Cs2TlCl5 (I4mm, #107), (100)-oriented surface, 7.7 Å thick layer
functional: GGA-PBEsol
ionization potential: 7.23 eV

LaSbP2 (Cm, #8)
functional: r²SCAN
atomic volume: 24.8 Å3/atom

NiTcBr6 (P-31m, #162), Br_i (q = 0) center, 24 atoms per supercell
functional: r²SCAN+rVV10
total spin moment per cell: 1.966 μB

HfZrBi (Pnma, #62)
functional: SevenNet-l3i5 (machine-learned potential)
lowest q = 0 optical phonon frequency ν_opt (minus sign if imaginary): 44.40 cm⁻¹

In3Se (R-3m, #166), (10-10)-oriented surface, 6.8 Å thick layer
functional: LDA
density of states N(E) averaged over approximately EF ± 0.2 eV: 0.349 states/eV per atom

Ta2Nb7 (C2/m, #12), (010)-oriented surface, 7.0 Å thick layer
functional: GGA-PBEsol
WF: 4.73 eV

CaSn2S5 (Pmmn), sheet, 1 layer
functional: rVV10
CBM depth below vacuum: 5.21 eV

WMoS3Se (P2/m, #10)
functional: LDA
theoretical Eg (direct): 1.404 eV